Task: estimate the DFT (PBEsol) result for Nb6IrRh (Pm-3).
Answer: theoretical band gap 0.00 eV

Q: What does rMS-RPBEl give for Hg3ZnS3Te (Pm)?
A: The volume is 27.1 Å³ per atom.

Q: What does rev-vdW-DF2 give for ordered BaIn<sub>0.5</sub>Ga<sub>1.5</sub> (Cm) (remark: doubtful: it includes the strain energy of another functional's geometry)?
A: The energy of formation is -0.51 eV per atom.

Q: What does HSE06 hybrid DFT give for Al2Rh (C2/m) (remark: doubtful: it includes the strain energy of another functional's geometry)?
A: The energy of formation is -0.76 eV per atom.

Task: estimate the rVV10 result for 1T-PtSe<sub>2</sub> (uniaxial [11-20] strain of +1.5%).
Answer: density of states within about 0.2 eV of the Fermi level 0.274 states/eV per atom, mean Fermi velocity 3.980 10⁵ m/s, energy relative to the unstrained cell 1.738 meV/atom and uniaxial stress, positive in tension 1.692 GPa

Q: What does DFT (PBEsol) give for CrW<sub>3</sub>Si<sub>8</sub> (C222) (remark: doubtful: the cell and its end members may not have kept one structure)?
A: The energy of mixing from CrSi2 and WSi2 in the Fddd structure is 13.88 meV/atom.

Q: What does MS1 give for PtAl<sub>4</sub> (I4/mmm)?
A: The volume is 15.6 Å³ per atom.

Q: What does DFT (PBEsol) give for Ga<sub>4</sub>AlAs<sub>3</sub>N<sub>2</sub> (C2) (pressure: 8 GPa)?
A: The volume is 16.0 Å³ per atom.

Task: estimate the WC result for AgAl<sub>7</sub> (C2/m).
Answer: density of states within about 0.2 eV of the Fermi level 0.377 states/eV per atom

Q: What does DFT (PBEsol) give for Al<sub>2</sub>SnSe (I-42d)?
A: The elastic constant C33 is 74.02 GPa, the elastic constant C44 is 30.98 GPa, the Poisson's ratio (Hill average) is 0.295, the longitudinal speed of sound in a polycrystal is 4.594 km/s, the transverse speed of sound in a polycrystal is 2.478 km/s and the elastic Debye temperature is 275.6 K.

Task: estimate the PET-OMAD-S (machine-learned potential) result for InGaAlAs<sub>3</sub> (Cm).
Answer: shear modulus (Hill average) 30.37 GPa, Young's modulus (Hill average) 78.04 GPa, Poisson's ratio (Hill average) 0.285, Vickers hardness (empirical estimate) 4.586 GPa, longitudinal speed of sound in a polycrystal 4.525 km/s and transverse speed of sound in a polycrystal 2.482 km/s

Q: What does HSE06 hybrid DFT give for La<sub>2</sub>AlPtGe<sub>2</sub> (Pc)?
A: The volume is 23.3 Å³ per atom.

Q: What does optB86b-vdW give for SbTe<sub>5</sub> (P2/m) (+1% biaxial strain parallel to (001))?
A: The density of states within about 0.2 eV of the Fermi level is 0.485 states/eV per atom.

Task: estimate the DSH result for InGa<sub>3</sub>Te<sub>3</sub>Se (P3m1) (+1.5% biaxial strain parallel to (0001)).
Answer: theoretical smallest direct gap 1.228 eV

Task: estimate the HSE06+D3(BJ) result for ordered Hf<sub>3</sub>Te<sub>0.5</sub>Se<sub>1.5</sub> (Amm2) (+1% biaxial strain parallel to (001)).
Answer: volume 20.9 Å³ per atom

Task: estimate the vdW-DF2 result for Be4CdSSe4 (Imm2).
Answer: mean electron mass 0.29 electron masses

Q: What does r²SCAN+D3(BJ) give for ZrTiSe2Te2 (P3m1) (-0.5% uniaxial strain along [11-20])?
A: The volume is 26.4 Å³ per atom.

Q: What does PET-OMat-S (machine-learned potential) give for InAl<sub>3</sub>SbAs<sub>3</sub> (P3m1) (+3% biaxial strain parallel to (10-10)) (remark: without LO-TO splitting)?
A: The top optical phonon is 329 cm⁻¹.

Task: estimate the RPA@r²SCAN result for CaYPS (R3m).
Answer: energy of formation -2.09 eV per atom

Task: estimate the r2SCAN meta-GGA result for Y<sub>2</sub>CoRu<sub>3</sub>P<sub>4</sub> (C222) (remark: without LO-TO splitting).
Answer: top optical phonon 420 cm⁻¹

Q: What does GW (G0W0@r²SCAN) give for B<sub>3</sub>As<sub>2</sub>Sb (P3m1) (under biaxial strain of -2.25% in the (10-10) plane, other dimensions fixed)?
A: The theoretical band gap is 1.14 eV.

Q: What does r2SCAN meta-GGA give for HgZn<sub>3</sub>S<sub>2</sub>Se<sub>2</sub> (Pm)?
A: The hole mass (harmonic mean over directions) is 0.330 m_e.

Experimentally, unstrained Ni (Fm-3m) has a saturation moment per atom of 0.6 μB (bulk).
Task: estimate the r2SCAN meta-GGA result for hcp Ni (+1.5% shear, axes [1-100] and [11-20]).
Answer: net moment 0.69 μB per atom

Task: estimate the DFT (PBEsol) result for ScBiO<sub>3</sub> (Cc) (+1.5% biaxial strain parallel to (001)).
Answer: energy relative to the unstrained cell 2.830 meV/atom and mean in-plane stress, positive in tension 2.197 GPa